crystal; symmetry; case; theory; result; lab value
PtNi3Ge4; Pmc21; +1.5% uniaxial strain along [100]; LDA; volume 14 Å³/atom; -
ScMo2Cr; P2/m; -1% biaxial strain in the (100) plane; PBE; "density of states within about 0.2 eV of the Fermi level 1.062 states/eV per atom; mean Fermi velocity 3.510 10⁵ m/s; energy relative to the unstrained cell 2.359 meV/atom; mean in-plane stress, positive in tension -2.454 GPa"; -
HgS; P63mc; -; r²SCAN; "density 7.378 g/cm³; mean distance to the nearest neighbour 2.571 Å; lattice constant a 4.199 Å; lattice constant c 27.43 Å; mean distance from the Hg site to its 4 nearest neighbours 2.572 Å"; HgS (phase not stated): density 7.73 g/cm³
ZnCdSeTe; P3m1; -; PBEsol; theoretical smallest direct gap 0.662 eV; -